DFT results

Formula & Case & Method & Remark & Mean length of the C-N bonds to the surface [Å] & Mean Bader charge of a molecule's largest adsorbed fragment [e] & Change in the cell's dipole moment from the uninhibited surface (positive if its positive end points outward) [e Å] \\
\hline
amorphous Si$_{3}$N$_{4}$ with surface densities of 4.3 NH$_{2}$ and 4.3 NH per nm² & inhibitor layer of iodoethane (bound by EtI + H* → C2H5* + HI), inhibitor coverage 0.9 nm⁻² (molecules), 1.16 nm² cell & r2SCAN+rVV10 & one patch of a glass that a learned potential made; the slab has a lower form; this layer may not form & 1.46 & 0.36 & -0.03 \\